First-principles data

formula	symmetry	theory	result
TlAgS	Pnma	optB86b-vdW	ΔE vs. competing phases 8 meV atom⁻¹
Pb2HgWO6	C2	r²SCAN	ΔE vs. competing phases 28 meV atom⁻¹
Lu4V3ReO14	R-3m	r²SCAN+U	ΔE vs. competing phases 46 meV atom⁻¹
Tl4HgTe3	Iba2	r²SCAN+rVV10	ΔE vs. competing phases 4 meV atom⁻¹
MgMnAl2O6	R3	r²SCAN+U	ΔE vs. competing phases 26 meV atom⁻¹
Co2VO4	I41/amd	r²SCAN+U	ΔE vs. competing phases 47 meV atom⁻¹
KMg4BiP2	R-3m	r²SCAN+rVV10	ΔE vs. competing phases 108 meV atom⁻¹
Ti3ZnGa2Al4	Cmmm	r²SCAN	ΔE vs. competing phases 5 meV atom⁻¹; density of states at the Fermi level 0.42 per eV per atom
Mn5PtGa2O12	Immm	r²SCAN	ΔE vs. competing phases 204 meV atom⁻¹
Na3BiO4	C2/m	r²SCAN	ΔE vs. competing phases 17 meV atom⁻¹
HgB2O3F2	Cm	r²SCAN+rVV10	ΔE vs. competing phases 2 meV atom⁻¹
Ba2Mn3CoAs4	P42/nnm	r²SCAN	ΔE vs. competing phases 51 meV atom⁻¹
Ti2VB6	P6/mmm	r²SCAN	ΔE vs. competing phases 4 meV atom⁻¹; density of states at the Fermi level 0.29 per eV per atom
Hf3Ta2Ir3	P63/mcm	r²SCAN	ΔE vs. competing phases 15 meV atom⁻¹; density of states at the Fermi level 0.83 per eV per atom
SrAlGeH	P3m1	r²SCANh	ΔE vs. competing phases 9 meV atom⁻¹
TlBiO2	P21/m	r²SCAN+rVV10	ΔE vs. competing phases 9 meV atom⁻¹